KAtBr2 (R-3m) by r2SCAN+rVV10 -> E(VB) − E(VB−1) 0.00 eV
hexagonal NaSb₃F₁₀ (P6₃) by r²SCAN -> E(VB) − E(VB−1) 0.00 eV
monoclinic Ca(O₂)Br (C2/m) by r²SCAN -> E(VB) − E(VB−1) 1.16 eV
orthorhombic Na₂ScF₅ (Cmcm) by r²SCAN -> E(VB) − E(VB−1) 0.00 eV
K3(S2O7)(HSO4) (P21/c) by r²SCAN -> E(VB) − E(VB−1) 0.00 eV
monoclinic SrYAlSe₄ (P2₁/m) by r2SCAN+rVV10 -> E(VB) − E(VB−1) 0.38 eV
gamma-CsPbI₃ (Pnma) by r2SCAN+rVV10 -> E(VB) − E(VB−1) 0.33 eV
monoclinic Na₂AcAlH₈ (P2/m) by r²SCAN -> E(VB) − E(VB−1) 0.62 eV